Relaxed structures from a DFT study of an O vacancy near the interface of HfO2 on Si(001)

They can include metastable forms and reference structures, such as a clean host or a free molecule. Learned potentials proposed many of the starting structures, and made any amorphous part.

A reaction's end (H6Hf39O89Si104, charge +2), relaxed in r2SCAN:
238
Lattice="10.8885 0 0 0 10.8885 0 -0.3885 -0.5417 31.6355" pbc="T T T"
O 1.299 9.325 0.163
O 1.171 4.127 0.284
Si 7.627 8.373 0.366
Si 0.145 10.47 0.388
Si 5.35 10.708 0.411
Si 2.397 3.064 0.517
Si 10.855 5.178 0.642
Si 7.434 3.166 0.716
Si 5.817 4.959 0.711
Si 2.377 8.201 0.662
Si 1.227 1.3 1.655
Si 9.31 9.464 1.677
Si 6.524 1.327 1.825
Si 3.913 9.486 1.849
Si 9.285 4.01 1.907
Si 3.962 4.088 1.913
Si 6.685 6.782 1.879
Si 1.131 6.731 1.953
Si 7.992 -0.039 3.092
Si 10.71 2.582 3.119
Si 2.534 -0.004 3.151
Si 5.261 8.107 3.202
Si 10.607 8.134 3.179
Si 5.2 2.64 3.266
Si 2.565 5.419 3.255
Si 8.031 5.453 3.278
Si 9.343 1.275 4.509
Si 1.173 3.986 4.502
Si 6.615 4.035 4.549
Si 1.143 9.496 4.486
Si 6.648 9.489 4.501
Si 3.861 1.287 4.599
Si 3.9 6.776 4.591
Si 9.37 6.779 4.628
Si 5.27 -0.072 5.9
Si 10.679 -0.068 5.902
Si 2.503 2.666 5.93
Si 7.987 2.657 5.883
Si 5.247 5.386 5.93
Si 10.738 5.368 5.908
Si 2.496 8.139 5.894
Si 7.965 8.139 5.925
Si 9.354 4.01 7.234
Si 3.894 9.458 7.238
Si 1.149 1.29 7.254
Si 6.631 1.29 7.256
Si 3.884 4.016 7.28
Si 1.19 6.736 7.271
Si 6.618 6.751 7.256
Si 9.338 9.466 7.284
Si 2.526 -0.068 8.598
Si 5.257 2.645 8.634
Si 10.69 2.66 8.625
Si 7.989 5.381 8.593
Si 5.231 8.09 8.618
Si 10.693 8.09 8.643
Si 7.97 -0.064 8.661
Si 2.534 5.382 8.67
Si 6.639 4.028 9.946
Si 3.874 1.269 9.964
Si 9.353 1.305 9.988
Si 1.16 3.996 9.998
Si 3.915 6.734 10.01
Si 9.337 6.705 9.981
Si 6.586 9.431 9.979
Si 1.196 9.455 9.962
Si 10.74 -0.055 11.333
Si 7.995 2.696 11.337
Si 7.925 8.036 11.342
Si 5.201 -0.105 11.351
Si 2.525 2.623 11.363
Si 5.282 5.349 11.357
Si 10.687 5.361 11.385
Si 2.536 8.108 11.361
Si 6.565 1.335 12.578
Si 9.342 9.428 12.562
Si 3.912 3.975 12.677
Si 1.207 6.713 12.692
Si 1.197 1.271 12.763
Si 9.338 4.015 12.772
Si 6.61 6.67 12.773
Si 3.864 9.437 12.776
Si 7.963 -0.04 13.821
Si 10.659 8.093 13.969
Si 5.248 2.61 14.067
Si -0.133 2.681 14.132
Si 2.601 5.353 14.061
Si 5.192 8.006 14.132
Si 2.537 -0.067 14.208
Si 7.951 5.314 14.214
Si 6.641 9.502 15.147
Si 9.255 1.271 15.244
Si 9.416 6.722 15.415
Si 1.109 9.37 15.418
Si 6.516 3.931 15.538
Si 1.275 4.038 15.484
Si 3.935 1.32 15.554
Si 3.886 6.635 15.594
Si 8.072 8.295 16.532
Si 1.987 7.575 16.643
Si 10.324 10.573 16.554
Si 5.557 -0.034 16.727
Si 7.71 2.254 16.713
Si 0.324 5.837 16.711
Si 3.031 3.155 16.868
Si 4.888 4.925 17.004
O 6.774 0.972 17.221
O 9.168 9.468 17.198
O 6.951 7.589 17.441
H 5.051 2.537 17.833
H 8.368 2.829 17.914
O 10.618 0.453 17.976
H 2.206 7.985 18.048
O 4.993 9.942 17.966
O 0.003 5.406 18.222
O 2.559 2.588 18.366
H 5.512 2.653 18.42
O 5.461 5.259 18.489
Hf 5.961 8.163 19.113
Hf 9.275 10.306 19.316
Hf 1.084 1.503 19.422
O 7.737 9.072 19.428
O 1.703 10.389 19.488
O 3.911 7.938 19.578
O 10.612 2.874 19.747
Hf 3.668 10.062 19.74
O 8.617 6.171 19.847
O 8.121 0.944 19.905
O 4.37 1.075 20.022
Hf 10.149 4.884 19.997
O 6.037 2.977 20.222
Hf 3.982 3.2 20.3
O 10.119 8.796 20.313
O 2.531 4.613 20.523
Hf 6.846 4.936 20.465
O 6.53 7.093 20.649
O 5.509 9.726 20.627
O 10.554 0.442 20.743
O 8.551 3.799 20.682
Hf 6.306 0.875 20.87
O 2.108 2.018 21.065
O 4.855 5.077 21.119
Hf 3.357 6.647 21.148
Hf 8.399 7.857 21.145
Hf 9.256 2.034 21.41
Hf 0.864 9.634 21.494
O 0.388 5.319 21.558
O 1.545 7.698 21.574
O 2.95 10.097 21.64
O 7.588 10.002 21.919
O 7.377 1.949 22.259
O 4.026 2.926 22.312
Hf 1.7 3.863 22.335
O 4.473 7.698 22.318
O 9.175 6.403 22.406
O 6.946 4.969 22.509
O -0.185 2.871 22.566
O 5.248 0.495 22.692
Hf 3.197 0.892 22.78
Hf 5.701 9.155 22.819
O 10.221 8.794 22.855
O 3.06 5.504 22.958
Hf 0.197 6.816 23.006
O 7.431 8 23.189
O 1.119 -0.186 23.261
Hf 5.045 4.587 23.258
O 9.312 0.766 23.374
O 2.057 2.294 23.711
Hf 8.64 9.797 23.717
Hf 7.878 6.055 24.018
Hf 0.229 1.521 24.116
Hf 6.779 1.528 24.145
O 0.89 5.085 24.073
O 5.994 3.293 24.448
O 1.657 7.78 24.352
O 3.327 -0.229 24.511
O 5.772 6.041 24.52
O 6.7 10.387 24.485
O 9.96 6.702 24.836
O 4.982 8.622 24.773
Hf 2.637 6.05 24.976
O 3.684 4.301 25.102
O 8.568 4.473 25.226
Hf 1.678 9.616 25.291
O 5.134 1.369 25.617
O 0.273 2.909 25.559
O 8.909 9.668 25.704
O 0.751 0.442 25.811
O 8.041 1.565 25.758
Hf 10.54 4.85 25.78
O 7.68 7.121 25.818
Hf 4.8 10.308 25.929
Hf 5.705 7.287 26.115
Hf 4.408 3.048 26.412
O 3.687 6.88 26.507
O 1.428 5.716 26.567
Hf 9.436 7.816 26.575
O 0.377 8.747 26.752
O 3.067 9.522 26.808
Hf 7.822 3.334 26.855
O 5.964 4.242 26.909
O 6.248 9.225 27.067
Hf 8.04 -0.101 27.31
O 2.533 2.741 27.347
Hf 0.503 1.871 27.377
O 9.796 3.428 27.371
O 9.905 6.036 27.516
O 9.84 0.541 27.875
O 4.514 0.348 27.954
O 7.105 1.729 28
Hf 2.365 6.72 28.141
O 6.156 6.764 28.114
O 8.916 8.942 28.214
O 1.453 0.263 28.568
O 3.703 5.33 28.684
Hf -0.049 9.761 28.691
O 4.759 2.987 28.77
O 7.845 4.35 28.758
Hf 3.138 9.97 28.833
Hf 5.885 4.925 28.89
Hf 10.117 4.67 29.024
O 1.657 8.508 29.03
O 0.558 3.023 29.102
O 6.957 -0.41 29.203
Hf 2.537 3.664 29.155
O 1.226 5.415 29.2
O 4.389 8.458 29.239
Hf 6.372 8.514 29.173
Hf 5.662 1.199 29.275
O 7.485 7.356 30.48
O 10.201 10.26 30.519
O 4.423 -0.021 30.645
O 2.79 2.446 30.735
O 5.346 4.874 30.805
H 7.271 2.286 30.877
O 9.764 5.136 30.923
H 2.642 6.981 31.146
O 6.084 9.019 31.582

A reaction's end (H6Hf39O89Si104, charge +2), relaxed in r2SCAN:
238
Lattice="10.8885 0 0 0 10.8885 0 -0.3885 -0.5417 31.6355" pbc="T T T"
O 1.319 9.354 0.147
O 1.205 4.157 0.241
Si 7.64 8.365 0.385
Si 0.152 10.483 0.417
Si 5.35 10.687 0.418
Si 2.4 3.065 0.541
Si 10.871 5.182 0.642
Si 7.435 3.172 0.72
Si 5.819 4.966 0.726
Si 2.377 8.216 0.675
Si 1.23 1.314 1.68
Si 9.317 9.473 1.692
Si 6.527 1.326 1.819
Si 9.302 4.016 1.906
Si 3.966 4.101 1.922
Si 6.69 6.787 1.892
Si 3.918 9.489 1.869
Si 1.132 6.744 1.958
Si 8.004 -0.022 3.097
Si 10.72 2.602 3.138
Si 2.551 0.014 3.166
Si 5.278 8.121 3.219
Si 10.622 8.148 3.192
Si 5.214 2.65 3.266
Si 2.58 5.442 3.261
Si 8.053 5.464 3.28
Si 9.347 1.302 4.526
Si 1.185 4.017 4.519
Si 1.153 9.522 4.504
Si 6.66 9.516 4.515
Si 3.872 1.314 4.616
Si 6.625 4.059 4.554
Si 3.906 6.804 4.609
Si 9.378 6.801 4.642
Si 5.288 -0.04 5.906
Si 10.695 -0.036 5.904
Si 2.522 2.696 5.937
Si 8.002 2.69 5.888
Si 5.267 5.417 5.931
Si 10.756 5.401 5.915
Si 2.516 8.171 5.903
Si 7.984 8.169 5.928
Si 9.363 4.053 7.249
Si 1.156 1.333 7.27
Si 6.638 1.336 7.269
Si 3.898 4.06 7.292
Si 1.201 6.78 7.287
Si 6.628 6.798 7.27
Si 3.905 9.504 7.256
Si 9.349 9.508 7.295
Si 2.545 -0.019 8.598
Si 5.275 2.697 8.634
Si 10.707 2.706 8.627
Si 8.009 5.432 8.59
Si 5.252 8.142 8.623
Si 10.71 8.138 8.639
Si 7.99 -0.017 8.652
Si 2.557 5.428 8.664
Si 3.882 1.334 9.975
Si 9.359 1.359 9.996
Si 1.176 4.054 10.006
Si 6.654 4.093 9.956
Si 3.932 6.785 10.018
Si 9.349 6.765 9.991
Si 1.208 9.509 9.97
Si 6.599 9.504 9.992
Si -0.134 0.002 11.319
Si 5.226 -0.014 11.344
Si 8.012 2.761 11.325
Si 7.946 8.104 11.325
Si 2.561 8.159 11.346
Si 2.54 2.686 11.361
Si 5.305 5.412 11.359
Si 10.717 5.425 11.369
Si 6.577 1.439 12.61
Si 9.348 9.502 12.563
Si 3.931 4.04 12.694
Si 1.228 6.781 12.7
Si 3.883 9.514 12.748
Si 1.195 1.341 12.764
Si 9.362 4.08 12.758
Si 6.626 6.756 12.774
Si 7.977 0.046 13.788
Si 10.685 8.163 13.938
Si -0.134 2.744 14.127
Si 5.258 2.712 14.115
Si 2.629 5.408 14.059
Si 5.237 8.138 14.097
Si 2.542 -0.018 14.158
Si 8.013 5.413 14.167
Si 6.689 9.617 15.173
Si 9.25 1.325 15.253
Si 9.476 6.791 15.408
Si 1.125 9.438 15.398
Si 1.276 4.107 15.499
Si 3.882 6.796 15.54
Si 3.972 1.287 15.55
Si 6.624 4.042 15.554
Si 8.133 8.366 16.444
Si 10.359 -0.248 16.525
Si 1.981 7.654 16.65
Si 7.715 2.317 16.727
Si 0.344 5.893 16.719
Si 5.571 0.012 16.78
Si 2.868 2.93 16.823
Si 5.277 5.454 16.943
H 3.992 4.095 17.068
O 9.209 9.527 17.194
O 6.63 1.186 17.334
O 7.032 7.669 17.387
H 8.409 2.868 17.922
O 10.645 0.489 17.981
H 2.209 8.085 18.047
O 5.05 9.92 18.022
O 0.015 5.447 18.242
O 2.54 2.455 18.371
O 5.598 5.882 18.471
H 6.374 2.659 19.012
Hf 5.951 8.04 19.057
Hf 9.27 10.273 19.255
O 7.678 9.114 19.441
Hf 1.035 1.454 19.45
O 5.909 3.345 19.506
O 1.704 10.354 19.523
O 3.865 7.889 19.601
Hf 3.677 10.004 19.738
O 10.61 2.882 19.799
O 8.605 6.216 19.839
O 8.101 0.931 19.858
O 4.578 1.015 20.02
Hf 10.122 4.892 19.963
Hf 3.963 3.105 20.342
O 10.121 8.784 20.261
O 2.507 4.496 20.516
Hf 6.87 5.073 20.471
O 8.47 3.795 20.597
O 10.509 0.429 20.743
O 6.548 7.142 20.745
O 5.421 9.52 20.718
Hf 6.396 0.447 20.908
O 2.168 1.946 21.058
O 4.85 4.979 21.061
Hf 3.301 6.568 21.141
Hf 8.434 7.897 21.188
Hf 9.181 2.034 21.368
O 0.364 5.308 21.529
Hf 0.855 9.6 21.477
O 1.529 7.66 21.583
O 2.944 10.067 21.645
O 7.592 9.905 21.909
O 7.24 1.886 22.118
O 4.188 2.783 22.305
Hf 1.613 3.815 22.316
O 9.143 6.364 22.403
O 4.407 7.536 22.379
O 6.927 4.969 22.491
O -0.259 2.835 22.56
O 5.254 0.306 22.727
Hf 3.216 0.818 22.815
O 10.147 8.745 22.796
O 3.034 5.367 22.938
Hf 5.647 8.974 22.888
Hf 0.165 6.782 23.02
O 1.067 -0.236 23.241
Hf 5.059 4.517 23.273
O 7.437 7.973 23.262
O 9.193 0.767 23.371
O 2.026 2.255 23.655
Hf 8.612 9.757 23.788
O 0.856 5.034 24.05
Hf 7.869 6.011 24.048
Hf 0.193 1.466 24.095
Hf 6.776 1.471 24.097
O 6.125 3.276 24.398
O 1.641 7.718 24.352
O 3.28 -0.269 24.542
O 5.761 6.005 24.53
O 6.715 10.327 24.521
O 9.941 6.665 24.839
O 4.936 8.581 24.8
Hf 2.632 5.969 24.968
O 3.714 4.221 25.111
O 8.568 4.43 25.213
Hf 1.655 9.543 25.341
O 0.273 2.849 25.54
O 5.101 1.362 25.556
O 8.01 1.503 25.747
O 8.945 9.615 25.728
O 0.701 0.377 25.786
Hf 10.529 4.786 25.785
O 7.667 7.067 25.85
Hf 4.785 10.292 25.949
Hf 5.69 7.242 26.159
Hf 4.362 2.975 26.486
O 1.423 5.649 26.546
O 3.667 6.82 26.494
Hf 9.43 7.752 26.617
Hf 7.788 3.28 26.828
O 0.379 8.663 26.772
O 3.063 9.48 26.822
O 5.932 4.186 26.903
O 6.227 9.184 27.064
Hf 8.02 -0.142 27.324
O 9.771 3.365 27.342
Hf 0.474 1.813 27.378
O 2.494 2.694 27.373
O 9.896 5.967 27.51
O 4.497 0.335 27.942
O 9.818 0.49 27.884
O 7.079 1.683 27.989
Hf 2.345 6.672 28.147
O 6.139 6.722 28.136
O 8.904 8.892 28.231
O 1.434 0.215 28.548
O 7.831 4.299 28.734
O 3.675 5.275 28.683
Hf -0.065 9.722 28.742
O 4.742 2.942 28.774
Hf 5.865 4.875 28.902
Hf 3.133 9.932 28.865
Hf 10.07 4.603 29.032
O 1.649 8.472 29.037
O 0.511 2.966 29.101
O 6.943 -0.446 29.194
Hf 2.481 3.626 29.192
O 1.191 5.368 29.177
O 4.371 8.411 29.219
Hf 6.363 8.474 29.218
Hf 5.652 1.164 29.3
O 7.498 7.34 30.492
O 10.198 10.267 30.536
O 4.41 -0.071 30.62
O 2.778 2.404 30.74
O 5.355 4.863 30.802
H 7.232 2.298 30.862
O 9.764 5.117 30.911
H 2.64 6.998 31.151
O 6.078 8.996 31.547

A reaction's end (H6Hf39O89Si104, charge +2), relaxed in r2SCAN:
238
Lattice="10.8885 0 0 0 10.8885 0 -0.3885 -0.5417 31.6355" pbc="T T T"
O 1.245 9.279 0.164
O 1.138 4.087 0.288
Si 7.59 8.343 0.36
Si 0.121 10.454 0.386
Si 5.315 10.679 0.412
Si 2.385 3.046 0.504
Si 7.399 3.145 0.711
Si 5.782 4.941 0.708
Si 10.842 5.158 0.651
Si 2.34 8.173 0.659
Si 1.21 1.276 1.649
Si 9.275 9.441 1.661
Si 6.49 1.3 1.817
Si 3.874 9.459 1.846
Si 9.253 3.987 1.894
Si 3.931 4.066 1.916
Si 6.652 6.756 1.88
Si 1.109 6.703 1.966
Si 2.496 -0.035 3.148
Si 10.674 2.55 3.101
Si 7.953 10.816 3.081
Si 5.219 8.075 3.195
Si 10.565 8.105 3.167
Si 5.162 2.607 3.259
Si 2.531 5.384 3.261
Si 7.994 5.419 3.272
Si 9.306 1.241 4.493
Si 1.13 3.948 4.493
Si 6.577 3.999 4.541
Si 1.101 9.46 4.476
Si 6.607 9.455 4.49
Si 3.824 1.251 4.592
Si 3.865 6.742 4.589
Si 9.332 6.746 4.619
Si 2.455 2.623 5.917
Si 7.944 2.615 5.87
Si 5.202 5.343 5.921
Si 10.692 5.328 5.896
Si 2.449 8.099 5.883
Si 7.917 8.099 5.912
Si 5.226 10.776 5.89
Si 10.632 10.782 5.888
Si 1.103 1.246 7.241
Si 6.588 1.246 7.241
Si 9.308 3.967 7.221
Si 6.571 6.708 7.243
Si 3.849 9.414 7.225
Si 3.835 3.97 7.264
Si 1.145 6.691 7.258
Si 9.291 9.424 7.268
Si 2.474 -0.117 8.581
Si 7.918 -0.113 8.645
Si 5.202 2.594 8.613
Si 10.637 2.612 8.609
Si 7.933 5.331 8.575
Si 5.178 8.041 8.604
Si 10.64 8.041 8.623
Si 2.48 5.33 8.653
Si 3.825 1.213 9.944
Si 6.58 3.975 9.924
Si 1.143 9.402 9.94
Si 9.3 1.253 9.971
Si 1.104 3.945 9.983
Si 3.861 6.676 9.989
Si 9.278 6.657 9.957
Si 6.536 9.38 9.963
Si 5.145 -0.166 11.335
Si 10.681 -0.115 11.31
Si 2.47 2.564 11.335
Si 7.925 2.638 11.312
Si 5.225 5.294 11.339
Si 2.474 8.043 11.334
Si 7.87 7.982 11.326
Si 10.611 5.307 11.358
Si 6.51 1.27 12.565
Si 3.852 3.915 12.65
Si 9.286 9.371 12.551
Si 1.143 1.207 12.729
Si 9.249 3.967 12.742
Si 1.124 6.662 12.659
Si 3.812 9.356 12.746
Si 6.555 6.614 12.755
Si 7.901 -0.11 13.815
Si 5.189 2.551 14.044
Si 2.507 5.288 14.003
Si 10.59 8.034 13.967
Si 10.668 2.617 14.061
Si 5.137 7.936 14.121
Si 2.476 -0.159 14.158
Si 7.875 5.264 14.215
Si 9.206 1.216 15.213
Si 6.595 9.422 15.155
Si 1.154 3.975 15.403
Si 9.341 6.673 15.425
Si 1.052 9.313 15.406
Si 3.872 1.213 15.486
Si 6.425 3.885 15.541
Si 3.785 6.556 15.536
Si 10.288 10.54 16.549
Si 1.935 7.518 16.627
Si 8.028 8.256 16.579
Si 5.535 -0.058 16.695
Si 7.683 2.232 16.674
Si 2.872 3.004 16.71
Si 0.275 5.783 16.679
Si 4.58 4.717 16.882
O 6.761 0.94 17.174
O 9.134 9.444 17.199
O 6.913 7.574 17.53
H 4.861 2.231 17.914
H 8.352 2.802 17.871
O 10.617 0.436 17.956
H 2.202 7.896 18.035
O 4.991 9.988 17.984
H 5.443 2.568 18.235
O 0.004 5.359 18.198
O 2.509 2.572 18.278
O 4.753 4.814 18.491
Hf 6.008 8.292 19.202
Hf 9.312 10.361 19.34
Hf 1.11 1.536 19.431
O 7.802 9.114 19.456
O 1.741 10.427 19.486
O 3.958 8.037 19.612
O 10.608 2.879 19.734
Hf 3.706 10.17 19.756
O 8.15 0.999 19.934
O 8.679 6.179 19.885
Hf 10.213 4.895 20.014
O 4.38 1.204 20.065
Hf 4.089 3.418 20.1
O 6.144 3.092 20.221
O 10.182 8.831 20.303
O 2.587 4.705 20.522
O 5.573 9.859 20.638
Hf 6.997 4.991 20.667
O 6.608 7.145 20.679
O 10.585 0.458 20.762
O 8.661 3.843 20.822
Hf 6.329 1.038 20.878
O 2.089 2.064 21.067
O 4.947 5.191 21.131
Hf 3.412 6.727 21.162
Hf 8.485 7.935 21.198
Hf 9.325 2.045 21.465
Hf 0.909 9.667 21.504
O 0.447 5.348 21.569
O 1.589 7.739 21.588
O 2.985 10.167 21.65
O 7.697 9.986 21.923
O 4.035 3.047 22.23
O 7.434 2.004 22.304
Hf 1.8 3.894 22.32
O 4.533 7.79 22.323
O 9.2 6.415 22.433
O -0.097 2.898 22.576
O 6.999 4.944 22.632
O 5.311 0.589 22.702
Hf 3.279 0.996 22.722
O 10.236 8.799 22.83
Hf 5.779 9.226 22.831
O 3.1 5.587 22.966
Hf 0.236 6.832 23.013
O 7.484 8.036 23.243
O 1.129 -0.179 23.293
Hf 5.033 4.631 23.276
O 9.374 0.821 23.405
O 2.146 2.335 23.728
Hf 8.706 9.845 23.745
Hf 0.31 1.572 24.128
O 0.934 5.126 24.093
Hf 7.932 6.105 24.087
Hf 6.83 1.572 24.191
O 1.678 7.829 24.35
O 3.381 -0.155 24.493
O 5.9 3.284 24.469
O 5.819 6.076 24.549
O 6.771 10.438 24.453
O 5.044 8.679 24.775
O 9.997 6.734 24.856
Hf 2.659 6.116 24.995
O 3.704 4.374 25.103
O 8.606 4.499 25.28
Hf 1.72 9.68 25.265
O 0.326 2.955 25.574
O 5.238 1.375 25.709
O 8.931 9.701 25.734
O 0.809 0.496 25.83
O 8.08 1.605 25.801
Hf -0.295 4.891 25.804
O 7.727 7.158 25.869
Hf 4.804 10.34 25.949
Hf 5.744 7.333 26.12
Hf 4.476 3.099 26.376
O 3.726 6.952 26.509
O 1.474 5.776 26.599
Hf 9.494 7.855 26.602
O 0.409 8.814 26.743
O 3.08 9.582 26.808
Hf 7.896 3.356 26.928
O 6.032 4.251 26.93
O 6.268 9.255 27.086
O 2.6 2.768 27.34
Hf 8.076 -0.084 27.353
Hf 0.559 1.91 27.391
O 9.872 3.475 27.406
O 9.961 6.078 27.547
O 9.881 0.585 27.883
O 4.551 0.351 27.992
O 7.169 1.741 28.067
O 6.184 6.78 28.112
Hf 2.458 6.777 28.173
O 8.965 8.98 28.234
O 1.491 0.307 28.592
O 3.776 5.344 28.648
Hf -0.014 9.801 28.696
O 4.812 3 28.791
O 7.892 4.372 28.798
Hf 5.937 4.945 28.91
Hf 3.152 10.01 28.852
Hf 10.223 4.719 29.049
O 1.666 8.548 29.043
O 0.642 3.063 29.113
Hf 2.623 3.684 29.149
O 6.97 -0.42 29.24
O 1.314 5.454 29.232
O 4.338 8.404 29.189
Hf 6.332 8.519 29.18
Hf 5.7 1.211 29.303
O 7.439 7.328 30.472
O 10.209 10.289 30.522
O 4.399 -0.059 30.637
O 2.815 2.456 30.742
O 5.313 4.876 30.808
H 7.25 2.268 30.874
O 9.79 5.165 30.933
H 2.612 6.956 31.146
O 6.038 8.982 31.576

A reaction's end (H6Hf39O89Si104, charge +2), relaxed in r2SCAN:
238
Lattice="10.8885 0 0 0 10.8885 0 -0.3885 -0.5417 31.6355" pbc="T T T"
O 1.304 9.338 0.148
O 1.187 4.135 0.246
Si 7.617 8.352 0.376
Si 0.144 10.477 0.412
Si 5.325 10.667 0.426
Si 2.406 3.066 0.528
Si 7.422 3.162 0.717
Si 5.809 4.96 0.714
Si 10.871 5.177 0.651
Si 2.363 8.207 0.685
Si 1.229 1.309 1.671
Si 9.3 9.466 1.681
Si 6.509 1.316 1.816
Si 9.289 4.011 1.901
Si 3.957 4.101 1.924
Si 6.676 6.776 1.891
Si 3.898 9.479 1.885
Si 1.123 6.734 1.974
Si 7.987 -0.032 3.096
Si 10.71 2.595 3.132
Si 2.53 0.007 3.174
Si 5.264 8.109 3.225
Si 10.602 8.141 3.194
Si 5.197 2.642 3.267
Si 2.57 5.433 3.274
Si 8.037 5.453 3.282
Si 9.332 1.295 4.525
Si 1.168 4.007 4.526
Si 1.132 9.514 4.512
Si 6.643 9.507 4.521
Si 3.855 1.308 4.623
Si 6.609 4.048 4.56
Si 3.893 6.796 4.623
Si 9.359 6.792 4.648
Si 5.27 -0.049 5.914
Si 10.674 -0.043 5.912
Si 2.503 2.687 5.947
Si 7.985 2.679 5.896
Si 5.252 5.405 5.943
Si 10.736 5.391 5.925
Si 2.496 8.163 5.914
Si 7.964 8.16 5.938
Si 1.135 1.325 7.281
Si 6.619 1.326 7.281
Si 9.343 4.044 7.263
Si 3.878 4.05 7.304
Si 1.181 6.77 7.301
Si 6.609 6.789 7.284
Si 3.885 9.497 7.269
Si 9.327 9.5 7.306
Si 2.522 -0.026 8.613
Si 5.253 2.686 8.648
Si 10.685 2.695 8.644
Si 7.989 5.425 8.608
Si 5.229 8.132 8.638
Si 7.967 -0.028 8.668
Si 2.536 5.417 8.679
Si 10.687 8.129 8.654
Si 3.857 1.327 9.994
Si 9.336 1.346 10.016
Si 1.153 4.045 10.024
Si 6.628 4.085 9.971
Si 3.908 6.777 10.037
Si 9.328 6.759 10.014
Si 1.183 9.503 9.985
Si 6.577 9.491 10.011
Si 10.728 -0.015 11.346
Si 7.987 2.754 11.339
Si 5.199 -0.029 11.361
Si 2.513 2.678 11.385
Si 5.282 5.404 11.38
Si 10.698 5.417 11.392
Si 2.529 8.15 11.362
Si 7.924 8.095 11.355
Si 6.553 1.427 12.617
Si 9.329 9.485 12.606
Si 3.898 4.043 12.718
Si 1.201 6.779 12.731
Si 1.164 1.331 12.79
Si 9.338 4.071 12.776
Si 6.606 6.741 12.806
Si 3.852 9.498 12.765
Si 7.959 0.05 13.807
Si 10.653 8.133 14
Si 5.232 2.704 14.114
Si 2.604 5.417 14.097
Si 5.202 8.12 14.119
Si 2.505 -0.041 14.177
Si -0.169 2.737 14.154
Si 8.002 5.398 14.203
Si 6.66 9.609 15.165
Si 9.205 1.336 15.293
Si 1.091 9.424 15.448
Si 3.937 1.286 15.536
Si 1.228 4.125 15.521
Si 9.45 6.758 15.499
Si 6.605 4.013 15.561
Si 3.864 6.788 15.599
Si 10.299 -0.258 16.548
Si 8.071 8.351 16.464
Si 5.542 0.023 16.75
Si 1.956 7.642 16.71
Si 7.672 2.317 16.798
Si 2.837 2.941 16.787
Si 0.325 5.869 16.849
H 3.979 4.059 17.034
Si 5.307 5.428 16.965
O 9.144 9.523 17.211
O 6.606 1.153 17.347
O 6.907 7.635 17.343
O 10.572 0.489 18.003
H 8.359 2.877 17.988
O 4.995 9.955 17.986
H 2.196 8.088 18.1
O 2.458 2.514 18.339
O 0.103 5.414 18.404
O 5.659 5.69 18.521
Hf 5.97 8.095 19.073
H 1.962 4.952 19.273
Hf 9.231 10.283 19.294
Hf 0.979 1.506 19.427
O 7.737 9.002 19.392
O 1.689 10.425 19.505
O 3.919 7.983 19.594
Hf 3.664 10.074 19.691
O 10.509 2.893 19.784
O 2.793 4.943 19.771
O 8.525 6.148 19.768
O 8.081 0.929 19.906
O 4.286 1.124 20.003
O 5.924 3.022 20.049
Hf 10.07 4.91 20.133
Hf 3.916 3.208 20.245
O 10.14 8.785 20.25
Hf 6.807 4.979 20.448
O 5.505 9.789 20.619
O 8.466 3.796 20.725
O 6.515 7.148 20.737
O 10.519 0.436 20.767
Hf 6.24 0.941 20.784
O 2.022 2.249 20.999
O 4.787 5.062 21.111
Hf 3.369 6.714 21.138
Hf 8.435 7.848 21.135
Hf 9.216 2.023 21.411
O 0.655 5.185 21.487
O 1.543 7.682 21.529
Hf 0.834 9.612 21.465
O 2.908 10.118 21.622
O 7.683 9.842 21.86
O 7.313 1.939 22.208
O 9.3 6.23 22.231
O 3.897 2.97 22.291
O 4.454 7.731 22.341
O 6.921 4.966 22.491
O -0.224 2.824 22.637
Hf 1.707 3.737 22.567
O 5.244 0.491 22.657
Hf 3.217 0.809 22.816
O 10.208 8.667 22.778
Hf 5.785 9.127 22.752
O 3.013 5.481 22.903
Hf 0.266 6.732 22.959
Hf 5.032 4.578 23.248
O 7.521 7.897 23.195
O 1.037 -0.283 23.288
O 9.22 0.735 23.371
Hf 8.676 9.709 23.71
O 2.019 2.142 23.783
Hf 7.916 5.985 24.001
Hf 6.823 1.467 24.134
O 0.894 5.01 24.102
Hf 0.142 1.42 24.162
O 1.657 7.724 24.318
O 5.909 3.196 24.364
O 6.758 10.326 24.355
O 3.331 -0.285 24.497
O 5.803 5.982 24.524
O 9.959 6.634 24.77
O 5.048 8.598 24.757
Hf 2.653 6.03 24.996
O 3.663 4.257 25.06
O 8.573 4.402 25.229
Hf 1.659 9.554 25.299
O 5.192 1.285 25.638
O 0.256 2.851 25.559
O 8.918 9.623 25.694
O 0.748 0.385 25.828
O 8.048 1.512 25.769
Hf 10.54 4.803 25.801
O 7.718 7.053 25.8
Hf 4.78 10.239 25.954
Hf 5.753 7.256 26.106
Hf 4.438 2.996 26.375
O 3.724 6.862 26.482
O 1.453 5.713 26.565
Hf 9.461 7.773 26.573
O 0.391 8.689 26.714
O 3.052 9.496 26.804
Hf 7.858 3.274 26.912
O 5.995 4.165 26.88
O 6.265 9.187 27.053
Hf 8.052 -0.156 27.34
O 2.567 2.692 27.326
Hf 0.53 1.831 27.397
O 9.836 3.403 27.391
O 9.926 5.997 27.506
O 9.851 0.508 27.878
O 4.528 0.278 27.976
O 7.136 1.666 28.033
O 6.183 6.72 28.103
Hf 2.447 6.719 28.167
O 8.952 8.899 28.201
O 1.463 0.231 28.572
O 3.753 5.275 28.638
Hf -0.05 9.73 28.734
O 4.786 2.925 28.75
O 7.86 4.303 28.758
Hf 5.903 4.875 28.893
Hf 3.133 9.945 28.877
Hf 10.195 4.656 29.047
O 1.635 8.484 29.022
O 0.608 2.996 29.098
O 4.304 8.323 29.149
O 6.952 -0.485 29.204
Hf 2.588 3.621 29.151
O 1.285 5.395 29.186
Hf 6.314 8.452 29.207
Hf 5.677 1.144 29.304
O 7.463 7.331 30.476
O 10.204 10.264 30.525
O 4.391 -0.12 30.609
O 2.815 2.428 30.739
O 5.352 4.854 30.787
H 7.225 2.283 30.862
O 9.801 5.146 30.91
H 2.632 6.991 31.163
O 6.035 8.965 31.542
